DFT results

ScAg2Mg in Fm-3m, #225; PBE; crystal density 6.119 g/cm^3; mean nearest-neighbor separation 2.929 Å; lattice parameter along the a axis 6.763 Å; Sc-site bond length averaged over the 8 nearest neighbours 2.929 Å